DFT results

VPt<sub>8</sub>, (110)-oriented slab, thickness ≈ 12 Å, Ni substituted for the outermost Pt by PBEsol+DMFT -> largest paramagnetic-state d-shell local moment at long times 0.358 μB, maximum short-time (τ = 0) d-shell moment 1.894 μB, quasi-particle mass in units of the bare band mass 1.694
ordered W<sub>0.75</sub>Mo<sub>0.25</sub> (space group #139) by PET-OMat-S (machine-learned potential) -> formation energy from the elements -0.01 eV/atom